formula  system  functional  result
second transition state in the aqueous cleavage of the Si-Si bond of SiH-Si under the dimer of a nine-atom cage cut from Si(100) and capped with H (a cluster model of silicon) by HF2⁻  3 further explicit waters, etchant at 1 mol/L, associative path; at this point: Si-Si breaks and H transfer  B3LYP-D4/C-PCM  Si-Si distance (bond to the leaving group) 3.125 Å; magnitude of the imaginary frequency 68 cm-1
first intermediate in the aqueous cleavage of the Si-Si bond of Si(OH)3-Si(SiH3)(GeH3)2 (a cluster model of SiGe) by HF  3 further explicit waters, etchant at 1 mol/L, associative path; at this point: adduct  B3LYP-D4/C-PCM  Si-Si distance (bond to the leaving group) 2.358 Å; Si-F distance (new bond) 1.757 Å; angle between the new bond and the bond to the leaving group 90 degrees
the second intermediate in the aqueous cleavage of the Si-Si bond of SiHF-Si on an edge of a ten-atom cage cut from silicon and capped with H, as on a (100) face (a cluster model of silicon) by HF2⁻ with NH4⁺  3 further explicit waters, etchant at 1 mol/L, its parts already together, associative path; at this point: with the bond broken and a new group on the center  B3LYP-D4/C-PCM  Si-Si distance (bond to the leaving group) 5.714 Å
second transition state in the aqueous cleavage of the Si-Si bond of SiF3-SiH2BH3⁻ (a cluster model of boron-doped silicon) by water  3 further explicit waters, in pure water, associative path; at this point: Si-Si breaks and H transfer  B3LYP-D4/C-PCM  Si-Si distance (bond to the leaving group) 2.492 Å; magnitude of the imaginary frequency 1380 cm-1
the third intermediate in the aqueous cleavage of the Si-Si bond of Si(SiH3)(OH)2-SiH3 (a cluster model of silicon) by HF2⁻  4 further explicit waters, etchant at 1 mol/L, associative path; at this point: with the bond broken and a new group on the center  B3LYP-D4/C-PCM  Si-Si distance (bond to the leaving group) 4.028 Å; Si-F distance (new bond) 1.628 Å; angle between the new bond and the bond to the leaving group 148 degrees
second intermediate in the aqueous cleavage of the Si-Si bond of SiH2(NH2)-SiH3 (a cluster model of silicon-rich nitride) by OH⁻  3 further explicit waters, etchant at 1 mol/L, associative path; at this point: with the bond broken and a new group on the center  B3LYP-D4/C-PCM  Si-Si distance (bond to the leaving group) 4.227 Å; Si-O distance (new bond) 1.648 Å; angle between the new bond and the bond to the leaving group 44 degrees
transition state 2 in the aqueous-phase scission of the Si-Si bond of SiH(SiH$_{3}$)$_{2}$-SiH$_{3}$, a cluster model of Si, by the OH⁻ anion  2 further explicit waters, etchant at 1 mol/L, associative path; at this point: Si-Si breaks  B3LYP-D4/C-PCM  Si-Si distance (bond to the leaving group) 2.793 Å; magnitude of the imaginary frequency 61 cm-1
third transition state in the aqueous cleavage of the Si-Si bond of SiH2F-SiH3 (a cluster model of silicon) by water (helped by H3PO4)  3 further explicit waters, etchant at 1 mol/L, associative path; at this point: 2 H transfers  B3LYP-D4/C-PCM  Si-Si distance (bond to the leaving group) 4.137 Å; magnitude of the imaginary frequency 689 cm-1